DFT results

crystal, system, method, remark, result
"amorphous multicomponent oxide with In, Ga and Zn cations in a mole ratio of 1:1:2", "Ga atom (bonded to 4 O; 3.10 Å from the defect) at an O vacancy holding one H (charge -1; as H on metal; the missing O was bonded to 1 In and 2 Zn; nearest metals Zn at 1.6 Å, Zn at 1.9 Å, In at 2.0 Å, Zn at 3.0 Å and Zn at 3.1 Å)", LAK on r2SCAN geometries, "such values missed their lab check; a learned potential made the glass; it may ionize in a larger cell; metals trap two of the electrons, and in HSE06 such forms are almost never as stable as charge +1", quadrupole coupling C_Q of ⁷¹Ga 13.0 MHz
"amorphous multicomponent oxide with In, Ga and Zn cations in a mole ratio of 3:2:1", "In atom (bonded to 6 O; 3.05 Å from the defect) at interstitial H (charge +1; as a hydroxyl; nearest metals Ga at 2.4 Å, In at 2.6 Å, Zn at 2.6 Å, Ga at 2.8 Å and In at 3.1 Å)", DFT (r2SCAN), "not checked against measurements; a learned potential made the glass; without the cell's charged background, about 0.2 eV higher per unit of positive charge; with the core hole its sign may differ", initial-state In 1s binding-energy shift (relative to its element's mean in the defect-free film) -0.52 eV; initial-state In 1s binding-energy shift (relative to the same atom without the defect) 0.09 eV
"Si(100)-(2×1), with one H on each dimer atom, after replacing 0.8 H per nm² by Cl", 1.18 nm² cell, r2SCAN+rVV10, this method missed its lab check on level shifts, shift of the vacuum level from the unmodified surface (against the potential deep in the slab) 0.21 eV
Ruddlesden-Popper-type Ca3Hf2O7, "(001) film at +2% biaxial strain, space group Cmc21, the ideal Ruddlesden-Popper cell's axes a ≤ b, single domain at 0 K and fixed strain", DFT-PBEsol, not checked against measurements, mean static permittivity 26.0; static permittivity normal to the film 18.9; static permittivity along a 29.5; static permittivity along b 29.5; static permittivity along c 18.9
LiF(100), "ligand transfer F* + AlCl(CH3)2 → CH3* + AlFCl(CH3), which hands CH3 to a top Li atom (originally bonded to 5 F), 1.18 nm² cell", HSE06-D3(BJ)//r2SCAN+rVV10, r2SCAN+rVV10 missed its lab check on barriers; a higher saddle may lie on the way; a lower path may exist, "activation barrier (from the adsorbed state) 2.10 eV; transition-state energy (relative to the separated reactants) 0.44 eV; reverse barrier (from the adsorbed products) 0.65 eV; overall barrier (largest rise from any state to a later one, desorption included) 3.24 eV"
Al(Me-amd)(CH3)2 adsorbed on Rh(111), "Me-amd: N,N'-dimethylacetamidinate", detailed balance with unit sticking on optB88-vdW//rev-vdW-DF2, "the same calculation in rev-vdW-DF2 missed its lab check on binding energies; some starts fell apart, so it may be short-lived", log10 of the desorption rate constant in s⁻¹ (200 °C) -4.4; log10 of the desorption rate constant in s⁻¹ (300 °C) 0.1; log10 of the desorption rate constant in s⁻¹ (400 °C) 3.2
clean Mo(110) surface, "MoO2Cl2 adsorbed on a full inhibitor layer of ethanethiol (bound by EtSH → C2H5S* + ½ H2; 5.9 per nm²), 1.54 nm² cell, gas at 10 Pa", transition-state theory on r2SCAN+rVV10, "not checked against measurements; it binds more strongly between the inhibitors; the adsorbed precursor is ionized, so this holds only at about one per cell; with estimated vibrations", "log10 of the equilibrium fractional coverage by the intact molecule, ignoring reactions (400 °C) -3.9"
clean surface of InGaZnO4 in the amorphous phase, "surface Zn atom (bonded to 3 O, and to F of the adsorbate; 1.5 Å below the adsorbate-free surface's top heavy atom) beside intact adsorbed MoF6, coverage 0.86 per nm²", r2SCAN+rVV10, "one small patch, and a learned potential made the glass; partly dissociated, with a bond stretched by over 18%; a bond of the surface opens", shortest bond length Zn-O 1.90 Å; longest bond length Zn-O 2.07 Å; bond length Zn-F (to the adsorbate) 2.18 Å